Simulation summary

Calculations on a 2-atom Pd cluster on TiN(111), with a full layer of F in the places of the next N (lowest form found, unreacted with the surface) with r2SCAN+rVV10 (remark: this method missed its lab check; rests on an intact structure that is metastable against reacting with the surface; an idealized termination) yield an E_b/n relative to isolated adatoms (positive = attractive) of -0.07 eV, an energy required to detach a single atom from the cluster onto the bare surface as an isolated adatom of -0.14 eV and a binding energy per atom relative to free atoms (positive = bound) of 1.03 eV.
Calculations on the Mn_2 cluster on Ru(0001) with a 1/4 ML (2×2) O overlayer in hcp hollow sites (lowest-lying isomer found, unreacted with the support) with GGA-PBEsol (remark: the same calculation in r2SCAN+rVV10 missed its lab check; rests on an intact structure that is metastable against reacting with the surface) yield an E_b/n relative to isolated adatoms (positive = attractive) of 0.22 eV, an energy required to detach a single atom from the cluster onto the bare surface as an isolated adatom of 0.45 eV and a binding energy per atom relative to free atoms (positive = bound) of 3.71 eV.
Calculations on Bi6 cluster adsorbed on monolayer MoTe₂ (lowest-lying isomer found, unreacted with the support) with rev-vdW-DF2 (remark: the same calculation in r2SCAN+rVV10 missed its lab check) yield an E_b/n relative to isolated adatoms (positive = attractive) of 1.92 eV, an energy required to detach a single atom from the cluster onto the bare surface as an isolated adatom of 2.31 eV, a binding energy per atom relative to free atoms (positive = bound) of 2.38 eV, an energy to split into supported clusters of 4 and 2 atoms of 1.29 eV and an energy to split into supported clusters of 3 and 3 atoms of 2.22 eV.
With RPBE, we obtain for Mg_5/TaC(100) (clean surface) (lowest-lying isomer found, unreacted with the support) (remark: the same calculation in r2SCAN+rVV10 missed its lab check; a larger cell may hold a lower, longer shape) an E_b/n relative to isolated adatoms (positive = attractive) of 0.56 eV, an energy required to detach a single atom from the cluster onto the bare surface as an isolated adatom of 0.53 eV, an E_form per atom (vs. bulk metal) of 0.11 eV, a binding energy per atom relative to free atoms (positive = bound) of 1.22 eV and an energy to split into supported clusters of 3 and 2 atoms of 0.79 eV.
With rev-vdW-DF2, we obtain for the Au_n cluster (n = 2) on silylated α-cristobalite SiO₂(101) (OSiMe3 coverage 2.4 nm⁻², OH coverage 2.4 nm⁻²) (lowest-lying isomer found, unreacted with the support) (remark: the same calculation in r2SCAN+rVV10 missed its lab check; may include a change of the surface itself; an atom lies within the surface) an E_b/n relative to isolated adatoms (positive = attractive) of 1.37 eV, an energy required to detach a single atom from the cluster onto the bare surface as an isolated adatom of 2.75 eV, an E_form per atom (vs. bulk metal) of 1.54 eV and a binding energy per atom relative to free atoms (positive = bound) of 1.83 eV.
Calculations on Ir_4 on Si(111) terminated with 1 ML CH₃, counted as one CH₃ per top Si atom (lowest-lying isomer found, unreacted with the support) with GGA-PBEsol (remark: the same calculation in r2SCAN+rVV10 missed its lab check; may include a change of the surface itself; an atom lies within the surface; includes the cost of raising sunken adatoms to the surface; rests on an intact structure that is metastable against reacting with the surface) yield an E_b/n relative to isolated adatoms (positive = attractive) of -2.32 eV and an energy required to detach a single atom from the cluster onto the bare surface as an isolated adatom of -0.64 eV.
With rev-vdW-DF2, we obtain for the Ni_n cluster (n = 4) on a clean wurtzite ZnO(101̄0) slab (lowest-lying isomer found, unreacted with the support) (remark: the same calculation in r2SCAN+rVV10 missed its lab check; the intact adatom is only metastable; a cluster changed between flat and heaped in this method; the flat form isn't level) an E_b/n relative to isolated adatoms (positive = attractive) of 0.79 eV.
Calculations on Au_4/InP(110) (clean surface) (lowest-lying isomer found, unreacted with the support) with rev-vdW-DF2 (remark: the same calculation in r2SCAN+rVV10 missed its lab check; rests on an intact structure that is metastable against reacting with the surface; the flat form isn't level) yield an E_b/n relative to isolated adatoms (positive = attractive) of 0.51 eV, an energy required to detach a single atom from the cluster onto the bare surface as an isolated adatom of 0.59 eV, an E_form per atom (vs. bulk metal) of 0.49 eV, a binding energy per atom relative to free atoms (positive = bound) of 2.88 eV and an energy to split into supported clusters of 2 and 2 atoms of 0.10 eV.
With rev-vdW-DF2, we obtain for a 5-atom Ag cluster on hydroxylated monoclinic HfO2(-111), with 2.3 terminal OH and 2.3 bridging OH per nm² (lowest form found, unreacted with the surface) (remark: the same calculation in r2SCAN+rVV10 missed its lab check) an E_b/n relative to isolated adatoms (positive = attractive) of 1.04 eV, an energy required to detach a single atom from the cluster onto the bare surface as an isolated adatom of 1.07 eV, an E_form per atom (vs. bulk metal) of 1.11 eV, a binding energy per atom relative to free atoms (positive = bound) of 1.66 eV and an energy to split into supported clusters of 3 and 2 atoms of 0.86 eV.
With GGA-PBEsol, we obtain for a cluster of 5 palladium atoms on an octahedrally coordinated (1T) SnS₂ monolayer (lowest-lying isomer found, unreacted with the support) (remark: the same calculation in r2SCAN+rVV10 missed its lab check; rests on an intact structure that is metastable against reacting with the surface; a cluster reacted with the surface in this method; the flat form isn't level) an E_b/n relative to isolated adatoms (positive = attractive) of -0.26 eV, an energy required to detach a single atom from the cluster onto the bare surface as an isolated adatom of -0.19 eV, an E_form per atom (vs. bulk metal) of 0.83 eV, a binding energy per atom relative to free atoms (positive = bound) of 3.62 eV and an energy to split into supported clusters of 3 and 2 atoms of 0.20 eV.
With GGA-PBEsol, we obtain for Ag3 cluster adsorbed on monolayer MoSe₂ (lowest-lying isomer found, unreacted with the support) (remark: the same calculation in r2SCAN+rVV10 missed its lab check; the program warned about an electronic state) an E_b/n relative to isolated adatoms (positive = attractive) of 0.72 eV, an energy required to detach a single atom from the cluster onto the bare surface as an isolated adatom of 1.06 eV, an E_form per atom (vs. bulk metal) of 1.55 eV and a binding energy per atom relative to free atoms (positive = bound) of 1.53 eV.
Calculations on Zn_6/TiC(100) (clean surface) (lowest-lying isomer found, unreacted with the support) with r2SCAN+rVV10 (remark: this method missed its lab check; a larger cell may hold a lower, longer shape) yield an E_b/n relative to isolated adatoms (positive = attractive) of 0.89 eV, an energy required to detach a single atom from the cluster onto the bare surface as an isolated adatom of 0.93 eV, an E_form per atom (vs. bulk metal) of 0.37 eV, a binding energy per atom relative to free atoms (positive = bound) of 1.32 eV, an energy to split into supported clusters of 4 and 2 atoms of 0.95 eV and an energy to split into supported clusters of 3 and 3 atoms of 0.91 eV.
Calculations on Pd_5 cluster on β-Si₃N₄(101̄0) with 4.5 NH₂ and 4.5 NH groups per nm² (lowest-lying isomer found, unreacted with the support) with GGA-PBEsol (remark: the same calculation in r2SCAN+rVV10 missed its lab check; may include a change of the surface itself) yield an E_b/n relative to isolated adatoms (positive = attractive) of 0.74 eV and an energy required to detach a single atom from the cluster onto the bare surface as an isolated adatom of 1.33 eV.
With r2SCAN+rVV10, we obtain for the Sb_6 cluster on H-terminated 4H-SiC(0001) (one H per top-layer Si atom) (lowest-lying isomer found, unreacted with the support) (remark: this method missed its lab check; rests on an intact structure that is metastable against reacting with the surface) an E_b/n relative to isolated adatoms (positive = attractive) of 2.18 eV and an energy required to detach a single atom from the cluster onto the bare surface as an isolated adatom of 2.68 eV.
Calculations on Mn_4 cluster adsorbed on Ag(111) (lowest-lying isomer found, unreacted with the support) with r2SCAN+rVV10 (remark: this method missed its lab check) yield an E_b/n relative to isolated adatoms (positive = attractive) of 0.41 eV, an energy required to detach a single atom from the cluster onto the bare surface as an isolated adatom of 0.61 eV, a binding energy per atom relative to free atoms (positive = bound) of 2.42 eV and an energy to split into supported clusters of 2 and 2 atoms of 1.11 eV.
With GGA-PBEsol, we obtain for Pt_6/RuAl(110) (clean surface) (lowest-lying isomer found, unreacted with the support) (remark: the same calculation in r2SCAN+rVV10 missed its lab check; a larger cell may hold a lower, longer shape) an E_b/n relative to isolated adatoms (positive = attractive) of 0.30 eV, an energy required to detach a single atom from the cluster onto the bare surface as an isolated adatom of 0.49 eV, an E_form per atom (vs. bulk metal) of 0.04 eV, an energy to split into supported clusters of 4 and 2 atoms of 0.88 eV and an energy to split into supported clusters of 3 and 3 atoms of 0.37 eV.